Computed values

Compound  Symmetry  Case  Method  Remark  Result
cyclo[CH₂CH₂CH₂CH₂CH₂]* + * → cyclo[CH₂CH₂CH₂CH₂CH]* + H* over Rh(100)  -  -  r2SCAN+rVV10//rev-vdW-DF2  not checked against measurements  energy change of the surface reaction, each species adsorbed on its own -0.23 eV
AlH(CH₃)₂* → Al(CH₃)₂* + H* over Al-terminated Al₃Ta(110) in the presence of 8.6 CH₃O per nm²  -  1.4 nm² of surface per periodic cell  r2SCAN+rVV10//rev-vdW-DF2  the same calculation in rev-vdW-DF2 missed its lab check on clean surfaces' barriers; the surface itself rearranges; the layer rearranges into a higher form than its reference, and a lower one may exist; an adsorbed state may be short-lived; the layer has a lower arrangement that the search missed; the barrier may be too low, as DFT didn't follow the whole path  activation energy from the adsorbed reactant 0.52 eV
adsorbate-free Co(0001)  -  Ga atom (in C2H6Ga; bonded to 2 C, and to 3 Co of the surface) of the adsorbed product of the step GaMe3 → GaMe2* + Me*, at a coverage of 1.19/nm²  RPBE ΔSCF on r2SCAN+rVV10 geometries  not checked against measurements; the product may have lower forms  work-function-corrected Ga 2p3/2 core-level shift relative to Ga bonded to 3 C in gaseous GaMe3 (adsorbate-free surface Φ added) -2.09 eV
the aqueous cleavage of the Zn-O bond of Zn(OH)(H2O)2-OZn(OH)(H2O)2 (a cluster model of an oxide of In, Ga, Zn or Sn, such as IGZO or ITO) by acid hydrolysis with H3O⁺  -  3 further explicit waters, etchant at 1 mol/L, hydrolysis  ωB97M-V/C-PCM//B3LYP-D4  this method missed its lab check; includes the metal's uptake of water; the metal may hold too few waters; forms with a further bridge, which can be much lower, were left out  relative Gibbs energy of the pre-reactive complex (25 °C, separated reactants as zero) -79.5 kJ/mol; free energy barrier to Zn–O bond breaking measured from the isolated reactants at 25 °C -46.1 kJ/mol
3-atom magnesium cluster supported on bare β-Si₃N₄(0001)  -  putative global minimum, unreacted with the surface  rev-vdW-DF2  the same calculation in r2SCAN+rVV10 missed its lab check; the surface is metastable, as it has a lower form  formation energy per atom relative to the bulk metal -1.56 eV; cluster binding energy per atom with respect to atoms in vacuum (> 0 if bound) 2.93 eV
adsorbate-free Al(111)  -  band of the symmetric Si-C stretch of CH3 bonded to Si (one mode per cell) at the reacting site after the step SiMe3(NMe2) → SiMe3* + NMe2*, cell covering 1.1 square nanometres  rev-vdW-DF2  such values missed their lab check in r2SCAN+rVV10; the product may have lower forms  harmonic vibrational wavenumber ν̃ 592 cm^-1
V_Al near the Al₀.₂₅Ga₀.₇₅N/GaN(0001) interface, with the Al₀.₂₅Ga₀.₇₅N pseudomorphic  -  Al₀.₂₅Ga₀.₇₅N side of interface 2, which is the N-polar (0001̄) face of GaN, 3.5 Å in, 4 N nearest neighbours  HISS  one site in one model; a metastable level in HSE06; the defect moves or rebonds away from this site; the same calculation in HSE06 missed its lab check  thermodynamic charge transition level ε(+3/+2) referenced to the GaN valence band maximum 1.49 eV
Ga on Sn's site in free-standing monolayer SnSe (puckered)  -  -  r2SCAN+rVV10 with spin–orbit coupling  one charge is never the lowest in HSE06 (negative U); such values missed their lab check  donor level (0/+1) above Ev 0.62 eV; donor ionization energy (0/+1) 0.68 eV; vacuum-referenced (+1/0) charge transition level -4.03 eV; acceptor ionization energy (-1/0) 0.60 eV; acceptor level (-1/0) below Ec 0.70 eV; vacuum-referenced (0/-1) charge transition level -4.04 eV
wurtzite GaN  P63mc  P on N's site next to interstitial Ga, net spin 1 μB at charge +2 and 0 μB at charge +1  r2SCAN + one-dimensional multiphonon theory with HSE06 coupling  one charge is never the lowest (negative U); depends on where the coupling is taken; such values missed their lab check badly, and real capture can be far faster  σp (direct multiphonon, 300 K, q = +1) 3.8e-18 cm²
gaseous Nb(NtBu)  -  name: (tert-butylimido)niobium  binary-encounter-Bethe (BEB) theory on G0W0 levels//ωB97X-D3(BJ)  not checked against measurements  electron-impact TICS at 8 eV 0.865 Å²; electron-impact TICS at 10 eV 2.27 Å²; electron-impact TICS at 12 eV 3.77 Å²; electron-impact TICS at 15 eV 6.60 Å²; electron-impact TICS at 20 eV 11.4 Å²; electron-impact TICS at 30 eV 17.4 Å²
gaseous W(CO)5(NMe3)  -  name: pentacarbonyl(trimethylamine)tungsten  binary-encounter-Bethe (BEB) theory on G0W0 levels//ωB97X-D3(BJ)  not checked against measurements  electron-impact TICS at 8 eV 0.346 Å²; electron-impact TICS at 10 eV 1.67 Å²; electron-impact TICS at 12 eV 2.92 Å²; electron-impact TICS at 15 eV 5.01 Å²; electron-impact TICS at 20 eV 11.5 Å²; electron-impact TICS at 30 eV 21.6 Å²
one Cs atom on free-standing monolayer 1T-PtS2 with one S vacancy in the upper face  -  -  RPBE on r2SCAN+rVV10 geometries  the same calculation in r2SCAN+rVV10 missed its lab check  energy change from an adatom on the pristine sheet to the most stable site -0.77 eV; relative energy of the pass-through transition state (zero: adatom on pristine sheet) 5.32 eV
amorphous indium zinc oxide with an atomic In:Zn ratio of 1:5  -  Zn atom (bonded to 5 O; 3.38 Å from the defect) at an O vacancy (charge 0; the missing O was bonded to 2 In and 2 Zn; nearest metals In at 1.5 Å, Zn at 2.0 Å, In at 2.5 Å, Zn at 2.5 Å and Zn at 3.3 Å)  HSE06 on r2SCAN geometries  such values missed their lab check; a learned potential made the glass; includes a lasting rearrangement of the glass  ⁶⁷Zn quadrupolar coupling constant C_Q -21.7 MHz
thermal ALD of Cu on Cu(111) from [Cu(iPr-amd)]2, then CH3CH2I, then H2  -  doses: 10 Pa for 2 s then 100 Pa for 10 s then 100 Pa for 10 s, with 5 s purges, iPr-amd: N,N'-diisopropylacetamidinate  a mean-field microkinetic model on optB88-vdW//rev-vdW-DF2 (worse than guessing on published processes)  this model missed its lab check; the precursor already loosens a ligand as it lands; the model has no sink for the precursor's carbon, so any that stays limits growth; unlimited, CVD-like growth from an endless supply of gas, with solid C favoured  net GPC (Cu, 400 °C) 55000 atoms/nm²
hydroxylated (101) face of α-cristobalite SiO₂ with 4.9 OH nm⁻² present as single silanols  -  band of the Si-O stretch of OH bonded to Si (the lower in wavenumber of 2 such; 2 modes per cell) at the reacting site after the step O-H* + Mo(NMe2)4 → O-Mo(NMe2)3* + HNMe2, cell covering 1.6 square nanometres  r2SCAN+rVV10  not checked against measurements; the product may have lower forms  IR intensity per cell with the field normal to the surface 57 km/mol
reaction Ir(hfac)(CO)2(g) + 3/2 HCHO(g) → Ir(s) + 2 CF3CHO(g) + 1/2 C2H4(g) + 7/2 CO(g)  -  hfac: hexafluoroacetylacetonate  optB88-vdW//rev-vdW-DF2  this method missed its lab check, putting depositions too far uphill  reaction energy from total electronic energies 2.72 eV; ΔG at 200 °C with each gas at 1 bar -0.34 eV; ΔG at 300 °C with each gas at 1 bar -0.92 eV; ΔG at 400 °C with each gas at 1 bar -1.50 eV
amorphous GeSe  -  reaction Ge-Ge + H2S → Ge-SH + H-Ge of one molecule with one Ge-Ge bond, at one 2.6 Å bond picked as typical, with the attacked Ge bonded to 3 Se and 1 Ge, and the leaving Ge to 2 Se and 1 Ge at angles of 94° and 103° to the bond  r2SCAN+rVV10  not checked against measurements; a learned potential made the glass; other bonds change too  pre-reaction complex (PRC) formation energy from the free gas molecule and the empty glass host 0.80 eV
reaction Al(dmap)I2* → Al(dmap)I* + I* on Al-terminated NiAl(100)  -  dmap: 1-dimethylamino-2-propoxide  RPBE//rev-vdW-DF2  this method puts whole depositions too far uphill  energy change of the surface reaction, each species adsorbed on its own -0.48 eV
an extra W atom in amorphous SiO2 of ordinary density, built by bond switching  -  charge +3, Fermi level at mid-gap, mean over cells' lowest sites  DD-PBE0 on r2SCAN geometries  not checked against measurements; the glass is a bond-switching model  solution energy relative to an isolated W atom 0.15 eV
MoSi2  I4/mmm  O migration by the interstitial mechanism, in the fastest direction, within the (001) plane  RPBE + harmonic transition-state theory on rescaled r2SCAN geometries and vibrations  not checked against measurements  log10 diffusivity (m²/s, T = 100 °C) -17.3; log10 diffusivity (m²/s, T = 400 °C) -12.2; log10 diffusivity (m²/s, T = 800 °C) -9.8; diffusion Ea (local Arrhenius slope, 400 °C) 0.86 eV; log₁₀[D₀/(m² s⁻¹)] at 400 °C -5.8
amorphous indium gallium oxide with an atomic In:Ga ratio of 1:2  -  O atom (bonded to 3 Ga; 3.98 Å from the defect) at an O vacancy holding two H (charge 0; as two H on metals; the missing O was bonded to 3 Ga; nearest metals Ga at 1.9 Å, Ga at 2.3 Å, Ga at 2.7 Å, Ga at 3.0 Å and Ga at 3.3 Å)  LAK on r2SCAN geometries  such values missed their lab check; a learned potential made the glass; includes a lasting rearrangement of the glass  ¹⁷O quadrupolar coupling constant C_Q 4.46 MHz
amorphous InGaZnO_x (In/Ga/Zn molar ratio 1/1/2)  -  O atom (neighbours Ga at 1.81 Å (which has 4 O), Ga at 2.01 Å (4 O), In at 2.11 Å (4 O); 2.4 Å from the defect) at interstitial H (charge -1; as H on metal; nearest metals Ga at 1.6 Å, In at 2.2 Å, Zn at 2.6 Å, Zn at 2.7 Å and Ga at 3.6 Å)  LAK on r2SCAN geometries  such values missed their lab check; a learned potential made the glass; usually not the lowest form at this charge; includes a lasting rearrangement of the glass  ¹⁷O quadrupolar coupling constant C_Q 4.37 MHz; asymmetry ηQ of the quadrupole coupling tensor 0.53
4H-CSi  P6₃mc  vanadium-for-silicon substitution neighboring antisite carbon on the silicon sublattice, 4H, q = +1, Cs symmetry  r2SCAN meta-GGA  the defect has a further local mode, which wasn't calculated  average C–C bond length over 4 bonds to the defect C 1.669 Å; total spin magnetic moment 0 μB
near-interfacial nitrogen vacancy in the Si₃N₄/GaN(11̄00) system  -  3.5 Å from interface 2 in a-Si₃N₄, coordinated by 3 Si  HSE06 hybrid DFT  one site in one model; this method missed its lab check  a_iso (29Si, atom with the most spin, q = 0) -766.9 MHz
α-Al₂O₃  -  zirconium–calcium defect pair (Zr_Al–Ca_Al), q = +1, S = 1/2, approximately C1 symmetry  r2SCAN on HSE06 geometries  -  integrated spin density summed over all Al sites -0.02 electrons; integrated spin density summed over all Ca sites 0.02 electrons; integrated spin density summed over all O sites 1.00 electrons; integrated spin density summed over all Zr sites 0.00 electrons
vacuum-separated Hf₀.₅Zr₀.₅O₂ (100) slab containing 8 cation planes and constructed from the tetragonal structure (space group P42/nmc)  -  indexing cell 3.6 × 3.6 × 5.2 Å, alternate-plane Hf/Zr order, substitution per face: 3 × (2 F for one O) per 37 Å²  r2SCAN+rVV10  not checked against measurements; it may have no barrier to the lower form; only metastable; the k-mesh can miss a band edge  electron affinity χ at the face with the lower vacuum level 5.14 eV
gas-phase abstraction pathway from SiH₂I₂ + F to SiHI₂ + HF  -  -  PW6B95-D3(BJ) on a saddle from the learned potential OrbMol-v2  not checked against measurements; DFT didn't confirm this saddle  ΔEel(TS) vs. isolated reactants for the S = 1/2 path -1.5 kJ/mol
β-Ga₂O₃  C2/m  zinc–silicon defect pair (Zn_Ga–Si_Ga), charge +1, spin 1/2, on the Ga site with 4 O at a mean 1.84 Å and the Ga site with 4 O at a mean 1.84 Å, about C1 symmetry, nucleus: Ga with 4 O at 1.81 to 1.91 Å, 1.91 Å from the atom with the most spin  HSE06 hybrid DFT  -  ⁶⁹Ga quadrupole coupling constant 29.3 MHz; asymmetry of the EFG tensor 0.81; integrated spin magnetization in the atom's Voronoi volume -0.006 electrons; s-orbital spin population in the atom's PAW sphere -0.004 electrons; spin-up minus spin-down p occupation in the atom's PAW sphere -0.008 electrons; d contribution to the site's PAW-sphere spin magnetisation 0.004 electrons
antipolar o-ZrO₂ (Pbca) with 6.25% of cation sites occupied by La and 6.25% by Nb  -  epitaxially strained to the (001) plane of the polar phase at +2% biaxial strain, in its own lowest-energy orientation, single Zr₂₈La₂Nb₂O₆₄ SQS  r2SCAN+rVV10  -  effective coordination number around La 6.9; d_mean(La), bond length 2.396 Å; effective coordination number around Zr 6.7; d_mean(Zr), bond length 2.164 Å; effective coordination number around Nb 6.5; d_mean(Nb), bond length 2.063 Å
Si₂Cl₆* → SiCl₂SiCl₃* + Cl* over Si-terminated Mo₃Si(110) in the presence of 3.0 CO per nm²  -  1.35 nm² of surface per periodic cell  r2SCAN+rVV10//rev-vdW-DF2  the same calculation in rev-vdW-DF2 missed its lab check on clean surfaces' barriers; DFT didn't follow the whole path; it binds differently on the clean surface; the clean surface's value is doubtful  transition-state energy relative to that on the clean surface, both referenced to the gas phase 0.03 eV
adsorbate-free Pt(111)  -  F atom (bonded to Pt of the surface; F-surface Pt 1.95 Å) of reacted ClF3 (split into ClF (on Pt) and 2 × F (on Pt)), at a coverage of 0.94/nm²  PBEsol ΔSCF on r2SCAN+rVV10 geometries  its lab check passed, but had no case like this; other products may be lower  F 1s core-level binding energy (CLBE, Fermi-level reference, aligned to one measured peak) 681.52 eV
the reaction N2H4* → NH2NH* + H* on Ru(0001) precovered with 2.0 tmm per nm²  -  1.02 nm² cell, tmm: trimethylenemethane  RPBE//rev-vdW-DF2  -  activation energy from the adsorbed reactant 0.84 eV; reverse Ea relative to isolated adsorbed products 1.60 eV; transition-state energy relative to that on the clean surface, both referenced to the gas phase 0.44 eV